Computed values

r2SCAN+rVV10 predicts that UPaSrS6 (P-31c, No. 163) has an average QTAIM charge of Sr of 1.61 e, an average QTAIM charge of Pa of 2.37 e, an average QTAIM charge of U of 2.20 e and an average QTAIM charge of S of -1.03 e.
r2SCAN+rVV10 predicts that UPb2Rb3S6 (C2/m, No. 12) has an average QTAIM charge of Rb of 0.80 e, an average QTAIM charge of Pb of 1.07 e, an average QTAIM charge of U of 2.18 e and an average QTAIM charge of S of -1.12 e.
r2SCAN+U+rVV10 gives FeK2Cl4 (P2_1, No. 4) an average QTAIM charge of K of 0.87 e, an average QTAIM charge of Fe of 1.29 e and an average QTAIM charge of Cl of -0.76 e.
r2SCAN+U gives Pu2K3O7 (Cmc2_1, No. 36) an average QTAIM charge of K of 0.86 e, an average QTAIM charge of Pu of 2.64 e and an average QTAIM charge of O of -1.12 e.
r2SCAN meta-GGA predicts that Zn3Mn2Sc4C3 (C2/c, No. 15) has an average QTAIM charge of Sc of 1.62 e, an average QTAIM charge of Mn of 0.74 e, an average QTAIM charge of Zn of -0.76 e and an average QTAIM charge of C of -1.89 e.
r2SCAN meta-GGA predicts that In2Au2PdNiZr2 (P-4m2, No. 115) has an average QTAIM charge of Zr of 1.67 e, an average QTAIM charge of Ni of -0.69 e, an average QTAIM charge of Pd of -0.92 e, an average QTAIM charge of Au of -1.22 e and an average QTAIM charge of In of 0.36 e.
r2SCAN+rVV10 gives In2AgCsBr8 (P-3, No. 147) an average QTAIM charge of Cs of 0.87 e, an average QTAIM charge of Ag of 0.55 e, an average QTAIM charge of In of 1.44 e and an average QTAIM charge of Br of -0.54 e.
r2SCAN meta-GGA predicts that Ca4Ba (I4/m, No. 87) has an average QTAIM charge of Ba of 0.56 e and an average QTAIM charge of Ca of -0.14 e.
r2SCAN meta-GGA gives monoclinic BiBaO3 (C2/m, No. 12) an average QTAIM charge of Ba of 1.60 e, an average QTAIM charge of Bi of 2.25 e and an average QTAIM charge of O of -1.28 e.
r2SCAN+rVV10 gives C15H14N2OSe (P-1, No. 2) an average QTAIM charge of C of 0.20 e, an average QTAIM charge of H of 0.07 e, an average QTAIM charge of O of -1.16 e, an average QTAIM charge of N of -1.33 e and an average QTAIM charge of Se of -0.20 e.
r2SCAN+U predicts that Ti3FeBaNa2KSi4O18 (P1, No. 1) has an average QTAIM charge of K of 0.87 e, an average QTAIM charge of Na of 0.89 e, an average QTAIM charge of Ba of 1.66 e, an average QTAIM charge of Fe of 1.94 e, an average QTAIM charge of Ti of 2.38 e and an average QTAIM charge of Si of 3.32 e.
r2SCAN meta-GGA gives La6MnGe2S14 (P3) an average QTAIM charge of La of 1.95 e, an average QTAIM charge of Mn of 1.23 e, an average QTAIM charge of Ge of 1.44 e and an average QTAIM charge of S of -1.13 e.